Crystal; Space group; Theory; Result
ZnAuMg4; I422, #97; r²SCAN; "interband imaginary permittivity ε″ at 0.5 eV 92; interband imaginary permittivity ε″ at 0.75 eV 76; interband imaginary permittivity ε″ at 1 eV 82; interband imaginary permittivity ε″ at 1.25 eV 46; interband imaginary permittivity ε″ at 1.5 eV 25; interband imaginary permittivity ε″ at 2 eV 12"
Hg2GeSe; Pmn21; r2SCAN+rVV10; "interband imaginary permittivity ε″ at 3 eV 15; interband imaginary permittivity ε″ at 5 eV 6.2"
AuAl; Pnma; r²SCAN; "interband imaginary permittivity ε″ at 0.5 eV 25; interband imaginary permittivity ε″ at 0.75 eV 17; interband imaginary permittivity ε″ at 1 eV 18; interband imaginary permittivity ε″ at 1.25 eV 24; interband imaginary permittivity ε″ at 1.5 eV 29; interband imaginary permittivity ε″ at 2 eV 23"
Al16Pd9Sr2; Immm, #71; r²SCAN; "interband imaginary permittivity ε″ at 0.5 eV 77; interband imaginary permittivity ε″ at 0.75 eV 55; interband imaginary permittivity ε″ at 1 eV 38; interband imaginary permittivity ε″ at 1.25 eV 29; interband imaginary permittivity ε″ at 1.5 eV 23; interband imaginary permittivity ε″ at 2 eV 12"
Zr3NbAl2C2; P3m1; r²SCAN; "interband imaginary permittivity ε″ at 3 eV 13; interband imaginary permittivity ε″ at 5 eV 11"
Mg2Pt2ZnSi; Ibam; r²SCAN; "interband imaginary permittivity ε″ at 3 eV 6.9; interband imaginary permittivity ε″ at 5 eV 5.9"
SrRuGa; P4/nmm; r²SCAN; "interband imaginary permittivity ε″ at 0.5 eV 5.1; interband imaginary permittivity ε″ at 0.75 eV 5.6; interband imaginary permittivity ε″ at 1 eV 8.4; interband imaginary permittivity ε″ at 1.25 eV 12; interband imaginary permittivity ε″ at 1.5 eV 16; interband imaginary permittivity ε″ at 2 eV 14"
AuPdNiSc; I-4m2, #119; r²SCAN; "interband imaginary permittivity ε″ at 0.5 eV 8.8; interband imaginary permittivity ε″ at 0.75 eV 21; interband imaginary permittivity ε″ at 1 eV 27; interband imaginary permittivity ε″ at 1.25 eV 27; interband imaginary permittivity ε″ at 1.5 eV 31; interband imaginary permittivity ε″ at 2 eV 23"
Mo3TaTi2; Cmmm, #65; r²SCAN; "interband imaginary permittivity ε″ at 0.5 eV 84; interband imaginary permittivity ε″ at 0.75 eV 33; interband imaginary permittivity ε″ at 1 eV 23; interband imaginary permittivity ε″ at 1.25 eV 26; interband imaginary permittivity ε″ at 1.5 eV 14; interband imaginary permittivity ε″ at 2 eV 15"
Gd; R-3m; r²SCAN; "interband imaginary permittivity ε″ at 3 eV 11; interband imaginary permittivity ε″ at 5 eV 4.4"
Sr3Cd8Ge4; I4/mmm; r²SCAN; "interband imaginary permittivity ε″ at 0.5 eV 15; interband imaginary permittivity ε″ at 0.75 eV 11; interband imaginary permittivity ε″ at 1 eV 16; interband imaginary permittivity ε″ at 1.25 eV 28; interband imaginary permittivity ε″ at 1.5 eV 24; interband imaginary permittivity ε″ at 2 eV 18"
Al2AuTa; P4/mmm, #123; r²SCAN; "interband imaginary permittivity ε″ at 3 eV 14; interband imaginary permittivity ε″ at 5 eV 13"
PdAu5In2; Pbam; r²SCAN; "interband imaginary permittivity ε″ at 3 eV 9.6; interband imaginary permittivity ε″ at 5 eV 5.5"
NbAuS2; P-6m2, #187; r²SCAN; "interband imaginary permittivity ε″ at 0.5 eV 0.00; interband imaginary permittivity ε″ at 0.75 eV 0.05; interband imaginary permittivity ε″ at 1 eV 3.4; interband imaginary permittivity ε″ at 1.25 eV 6.3; interband imaginary permittivity ε″ at 1.5 eV 8.3; interband imaginary permittivity ε″ at 2 eV 14"
Mo8W3Nb; Cmmm, #65; r²SCAN; "interband imaginary permittivity ε″ at 3 eV 23; interband imaginary permittivity ε″ at 5 eV 24"
Ga4CuNiMg2; Amm2, #38; r²SCAN; "interband imaginary permittivity ε″ at 3 eV 21; interband imaginary permittivity ε″ at 5 eV 6.2"
ScRh2Zn; P4/mmm; r²SCAN; "interband imaginary permittivity ε″ at 3 eV 16; interband imaginary permittivity ε″ at 5 eV 12"
Ir2Ag3LiO6; C2/m, #12; r²SCAN; "interband imaginary permittivity ε″ at 0.5 eV 20; interband imaginary permittivity ε″ at 0.75 eV 9.4; interband imaginary permittivity ε″ at 1 eV 4.4; interband imaginary permittivity ε″ at 1.25 eV 1.5; interband imaginary permittivity ε″ at 1.5 eV 1.1; interband imaginary permittivity ε″ at 2 eV 4.5"
Al4Pd3NiY2; P-4m2, #115; r²SCAN; "interband imaginary permittivity ε″ at 3 eV 5.6; interband imaginary permittivity ε″ at 5 eV 6.8"
β-Sn4Ir; -; r²SCAN; "interband imaginary permittivity ε″ at 3 eV 21; interband imaginary permittivity ε″ at 5 eV 8.8"
Al3Zn9Mo2; P-3m1, #164; r²SCAN; "interband imaginary permittivity ε″ at 0.5 eV 38; interband imaginary permittivity ε″ at 0.75 eV 13; interband imaginary permittivity ε″ at 1 eV 8.8; interband imaginary permittivity ε″ at 1.25 eV 10; interband imaginary permittivity ε″ at 1.5 eV 9.0; interband imaginary permittivity ε″ at 2 eV 12"
CaLa2Rh9; R-3m; r²SCAN; "interband imaginary permittivity ε″ at 3 eV 15; interband imaginary permittivity ε″ at 5 eV 8.1"
VMn; Pm-3m; r²SCAN; "interband imaginary permittivity ε″ at 0.5 eV 29; interband imaginary permittivity ε″ at 0.75 eV 27; interband imaginary permittivity ε″ at 1 eV 19; interband imaginary permittivity ε″ at 1.25 eV 25; interband imaginary permittivity ε″ at 1.5 eV 23; interband imaginary permittivity ε″ at 2 eV 17"
NbTa5; Cmmm, #65; r²SCAN; "interband imaginary permittivity ε″ at 0.5 eV 42; interband imaginary permittivity ε″ at 0.75 eV 13; interband imaginary permittivity ε″ at 1 eV 8.8; interband imaginary permittivity ε″ at 1.25 eV 8.5; interband imaginary permittivity ε″ at 1.5 eV 8.0; interband imaginary permittivity ε″ at 2 eV 6.7"
Ag4CuLa5; P4/mmm, #123; r²SCAN; "interband imaginary permittivity ε″ at 0.5 eV 38; interband imaginary permittivity ε″ at 0.75 eV 28; interband imaginary permittivity ε″ at 1 eV 21; interband imaginary permittivity ε″ at 1.25 eV 18; interband imaginary permittivity ε″ at 1.5 eV 15; interband imaginary permittivity ε″ at 2 eV 11"
Al7Cu5Sr; Imm2, #44; r²SCAN; "interband imaginary permittivity ε″ at 3 eV 18; interband imaginary permittivity ε″ at 5 eV 6.1"
Ag5Hf; C2/m, #12; r²SCAN; "interband imaginary permittivity ε″ at 0.5 eV 42; interband imaginary permittivity ε″ at 0.75 eV 35; interband imaginary permittivity ε″ at 1 eV 24; interband imaginary permittivity ε″ at 1.25 eV 19; interband imaginary permittivity ε″ at 1.5 eV 17; interband imaginary permittivity ε″ at 2 eV 12"
Pd5Zr2Hf; Pbam, #55; r²SCAN; "interband imaginary permittivity ε″ at 0.5 eV 77; interband imaginary permittivity ε″ at 0.75 eV 54; interband imaginary permittivity ε″ at 1 eV 34; interband imaginary permittivity ε″ at 1.25 eV 26; interband imaginary permittivity ε″ at 1.5 eV 23; interband imaginary permittivity ε″ at 2 eV 15"
ZnPtSc2; P4/mmm, #123; r²SCAN; "interband imaginary permittivity ε″ at 3 eV 7.5; interband imaginary permittivity ε″ at 5 eV 13"
Zn5Ag2Pt; I4/mmm, #139; r²SCAN; "interband imaginary permittivity ε″ at 3 eV 10; interband imaginary permittivity ε″ at 5 eV 5.2"
gadolinium nickelate; R-3c, #167; r2SCAN+U; "interband imaginary permittivity ε″ at 0.5 eV 4.1; interband imaginary permittivity ε″ at 0.75 eV 4.6; interband imaginary permittivity ε″ at 1 eV 6.4; interband imaginary permittivity ε″ at 1.25 eV 7.0; interband imaginary permittivity ε″ at 1.5 eV 6.2; interband imaginary permittivity ε″ at 2 eV 4.7"
Y4C2F; Imma, #74; r²SCAN; "interband imaginary permittivity ε″ at 0.5 eV 7.1; interband imaginary permittivity ε″ at 0.75 eV 8.6; interband imaginary permittivity ε″ at 1 eV 10; interband imaginary permittivity ε″ at 1.25 eV 8.3; interband imaginary permittivity ε″ at 1.5 eV 5.8; interband imaginary permittivity ε″ at 2 eV 7.3"